Computed values

| formula | space group | system | functional | result | experimental value |
|---|---|---|---|---|---|
| orthorhombic Cu2NiO3 | No. 66 | - | r2SCAN | V/N 10 Å^3/atom | - |
| tetragonal LiTaOF4 | No. 82 | - | r²SCAN+rVV10 | V/N 13 Å^3/atom | - |
| cubic Tl2Pb2Te3 | No. 199 | - | r²SCAN+rVV10 | magnetization M 0.0 μ_B/atom | - |
| rhombohedral Sr2HfTiO6 | No. 148 | - | r²SCANh | magnetization M 0.0 μ_B/atom | - |
| monoclinic barium cobalt orthosilicate | No. 9 | - | r²SCAN+U | magnetization M 0.0 μ_B/atom | - |
| Cs3Ac2Br9 | P321 | - | PBE | crystal density 3.79 g/cm^3; E_compound − E_competing phases 64 meV/atom; cohesive energy per atom 3.51 eV atom⁻¹ | - |
| Zr2TlN | P63/mmc | - | r²SCAN+rVV10 | E_form -1.2 eV atom⁻¹ | - |
| V3Fe2B14 | R-3m | - | r2SCAN | magnetization M 0.0 μ_B/atom | - |
| triclinic LiMnFe2O4 | No. 2 | element: Fe | PBEsol+U+V | mean linear-response U 6.18 eV; average metal–ligand intersite Hubbard V from linear response 0.80 eV; d-projected weight at the valence-band maximum (VBM) within PBEsol+U+V 31 % | - |
| monoclinic ZrSnO4 | No. 13 | - | r²SCAN+rVV10 | crystal density 6.26 g/cm^3; cohesive energy per atom 6.31 eV atom⁻¹ | - |
| trigonal Mg3AsP | No. 164 | - | HSE06 | calculated band gap 1.7 eV | - |
| orthorhombic Ta2Ni2SiP | No. 26 | - | PBE | V/N 13 Å^3/atom | - |
| tetragonal Ni2TlP2 | No. 139 | - | r²SCAN+rVV10 | calculated band gap 0.0 eV | - |
| BiMnF6 | P42/m | - | r²SCAN+U+rVV10 | magnetization M 0.0 μ_B/atom | - |
| cubic Rb3SbSe3 | No. 198 | - | HSEsol | calculated band gap 3.1 eV | - |
| Hf(CN2)2 | P2/m | - | r²SCAN+rVV10 | shear modulus of elasticity 31 GPa; Young's modulus of elasticity 79 GPa | - |
| tetragonal LuFe4Si2 | No. 136 | double counting: fixed, kelvin: 600 | PBEsol+DMFT at 600 K with a fixed double counting, paramagnetic | E_g (DMFT, paramagnetic) 0.0 eV; m*/m_band (DMFT) 2.4; linear specific-heat coefficient γ (DMFT, per f.u.) 61.0 mJ/(mol K²); largest persistent on-site moment along one axis in the paramagnetic DMFT solution 1.0 Bohr magnetons; maximum DMFT instantaneous local moment √⟨m_z²⟩ 2.03 Bohr magnetons | - |
| orthorhombic Ca2CdAsP | No. 36 | gap: HSE06, wavelength: 589, thickness: 500 | r²SCAN with independent particles and HSE06's gap, at 589 nm | refractive index at 589 nm 3.58; birefringence Δn at 589 nm 0.281 | - |
| anticotunnite sodium sulfide | - | - | r2SCAN | calculated band gap 2.9 eV | - |
| LiGaSe2 | I-42d | gap: HSE06, wavelength: 589, thickness: 500 | r²SCAN with independent particles and HSE06's gap, at 589 nm | refractive index at 589 nm 2.48; birefringence Δn at 589 nm 0.030 | - |
| orthorhombic Cu3N2I3 | No. 51 | - | HSE06 | calculated band gap 2.5 eV | - |
| rhombohedral manganese(II) oxide | No. 166 | transition: Néel | r²SCAN+U fit to orders, Monte Carlo | Néel point from a spin-model fit to magnetic orders 152 K | MnO (rock-salt, Fm-3m): Néel temperature = 116 K (neutron diffraction) |
| rhombohedral Ba3Lu4O9 | No. 155 | - | PBE | magnetization M 0.0 μ_B/atom | - |
| Mn3(TeO3)4 | P-1 | - | r²SCAN+U | maximum on-site magnetic moment 4.23 Bohr magnetons; μ_0M_s 0.00 T; energy advantage of parallel spin alignment over the best alternative arrangement -6 meV per magnetic atom | - |